Ca6SSe3Te2 (C2/m, #12); HSE; mean atomic volume: 27.8 Å^3/atom
Pb3S2Se(010) surface (P21/m, #11), 12.0 Å film; r²SCAN; mean nearest-neighbour distance: 2.749 Å; geometric slab thickness excluding atomic radii: 9.080 Å; minimum interatomic distance: 2.695 Å